DFT results

At the r2SCAN on r2SCAN+rVV10 geometries level, a surface Ir atom (bonded to O and 9 Ir, and to Ti of the adsorbate; 1.2 Å below the adsorbate-free surface's top heavy atom; one of 2 alike) beside reacted TiI4 (split into I3Ti (on Ir and O) and I (on Ir)) on Ir(111), with a quarter layer of O in fcc hollows (2×2) (coverage 0.98 per nm²) (remark: other products may be lower) shows a ground-state QTAIM charge of Ir of -0.03 e, an Ir Bader charge (core-hole state, incl. hole charge) of -0.17 e and an initial-state ΔBE(Ir 4f7/2) range across like atoms (max − min) of 0.06 eV.